We ran LAK + Boltzmann transport on hcp Ru(0001) with one adsorbed Si atom per cell (101 Å² surface cell) (remark: the same calculation in r2SCAN missed its lab check) and found that its diffuseness 1 - p of electron scattering (share of drift momentum lost, 0 if specular) is 0.368, its added resistivity times thickness per surface of a thick film is 2.64 μΩ cm nm, its diffuse-scattering cross-section per defect is 33.7 Å² and its rise in resistivity times thickness over the clean surface's, scaled to one defect per nm² is 2.42 μΩ cm nm. We ran rev-vdW-DF2 on an adsorbed CHC layer on the Si-terminated (210) surface of TiSi (lattice constants b < c < a) (0.97 nm² cell) (remark: the surface itself rearranges; lies above a mixture of thinner and denser layers in rev-vdW-DF2) and found that its work function (5.1 per nm²) is 4.29 eV and its mean Bader charge per adsorbate (5.1 per nm²) is -1.91 e. We ran B2GP-PLYP-D3(BJ)//ωB97X-D3(BJ) on the gas-phase dissociative ionization e⁻ + Ge(dmamp) → Ge + dmamp⁺ (rearranged) + 2 e⁻ (dmamp: 1-dimethylamino-2-methyl-2-propoxo) (remark: not checked against measurements; an atom's spin-orbit lowering may be too small) and found that its thermochemical threshold energy at 0 K is 9.02 eV. We ran r2SCAN on a S dopant on an O site in low quartz (SiO$_{2}$) (charge +2) (remark: metastable, as the same atoms form a lower defect) and found that its Bader charge of O (mean over 3 atoms 3.3 Å from the defect's centre) is -1.61 e, its Bader charge of O (one atom 3.4 Å from the defect's centre) is -1.61 e and its Bader charge of Si (mean over 2 atoms 3.6 Å from the defect's centre) is 3.21 e.